First-principles data

When nitrogen-site carbon complexed with a vacant nitrogen site in sinoite (disilicon dinitride oxide) (charge +3, spin 1/2, about C1 symmetry, nucleus: C with 3 Si at 1.75 to 1.85 Å, part of the defect and with the most spin) is calculated with r²SCAN on HSE06 geometries, the N↑ − N↓ in the atom's Voronoi cell is 0.793 electrons.
We ran HSE06 on a native silicon interstitial in β-silicon nitride (space group P6_3/m) (charge +1, spin 1/2, about S6 symmetry, nucleus: Si with 6 N at 2.51 to 2.53 Å and 6 Si at 2.84 to 2.85 Å, part of the defect and with the most spin) and found that its N↑ − N↓ in the atom's Voronoi cell is 0.667 electrons, its Ns↑ − Ns↓ in the atom's PAW sphere is -0.008 electrons, its p-orbital spin population in the atom's PAW sphere is 0.277 electrons and its integrated d spin density inside the atomic PAW sphere is 0.003 electrons.